DFT results

Task: estimate the HSE06 hybrid DFT result for a silver-for-tantalum substitution (Ag_Ta) in trirutile nickel tantalate (25% Ag doping) (remark: doubtful).
Answer: calculated width of the largest electronic gap close to E_F 0.547 eV, calculated gap between the highest occupied and lowest unoccupied levels 0.547 eV, total spin magnetic moment of the cell 2 μB and maximum atom-resolved spin moment 0.938 μB

Q: What does DFT (PBEsol) give for BaRuCoO5 in C2/c, No. 15 (remark: doubtful)?
A: The ΔH_f is -1.53 eV/atom.

Task: estimate the r2SCAN meta-GGA result for Zn substituting for Cu (next to 7 La and 2 Ru) in La4RuCu3 in Pmm2 (1 in 12).
Answer: DOS within ~0.4 eV of E_F 0.819 states/eV per atom

Task: estimate the optPBE-vdW result for the (100) surface of MgLa2SiO6 in I4/m (5.4 Å film).
Answer: ionization energy 5.80 eV

Task: estimate the r2SCAN meta-GGA result for Re substituting for Mn in MnAgIn2Te4 in I-42m (1 in 4).
Answer: DOS within ~0.4 eV of E_F 0.293 states/eV per atom, spin polarization near the Fermi level -15.99 %, total spin magnetic moment of the cell 14.51 μB and maximum atom-resolved spin moment 4.491 μB

Task: estimate the SG4 result for the (11-20) surface of ordered Cs0.2Rb0.8I in R-3m, No. 166 (slab thickness = 10.4 Å) (remark: doubtful: it includes the strain energy of another functional's geometry).
Answer: surface energy per unit area 0.14 J/m2

Task: estimate the DFT-LDA result for an iron-for-nickel substitution (Fe_Ni) in NpNi2 in Fd-3m, No. 227 (25% Fe doping) (remark: doubtful).
Answer: DOS within ~0.4 eV of E_F 1.941 states/eV per atom, spin polarization near the Fermi level 31.59 %, total spin magnetic moment of the cell 4.728 μB and maximum atom-resolved spin moment 2.166 μB

Q: What does HSE06 hybrid DFT give for a slab cut parallel to the (10-10) plane of Mn3Sn (~9 Å thick) (remark: doubtful: the result may owe much to the strain of another method's geometry)?
A: The work function φ is 4.42 eV.